{"formula": "Ba2ZnAs2", "sg": "Cmc21", "xc": "r2SCAN+rVV10", "DOS effective mass m_d* of the conduction band [m₀]": 1.2, "conduction-band effective DOS at 300 K [cm⁻³]": 3.1e+19, "CB1–CB2 separation [eV]": 0.75, "hole effective mass [m₀]": 0.36, "hole DOS mass m_dh [m₀]": 0.47, "N_v at 300 K [cm⁻³]": 8.1e+18}
{"formula": "Ga3Ru2Sr", "sg": "No. 63", "xc": "DFT-r2SCAN", "average Bader volume of Sr [Å^3]": 19.6, "average Bader volume of Ru [Å^3]": 20.7, "average Bader volume of Ga [Å^3]": 17.3}
{"formula": "Y5Rh", "sg": "C2/m", "xc": "DFT-r2SCAN", "volume [Å³ per atom]": 29.0}
{"formula": "K2Ag2HfTe4", "sg": "C222", "xc": "r2SCAN+rVV10", "E above hull [meV/atom]": 16, "atomization energy per atom [eV per atom]": 3.60, "calculated density [g cm⁻³]": 5.50, "formation energy E_f calculated with spin–orbit coupling (SOC) [eV per atom]": -0.829}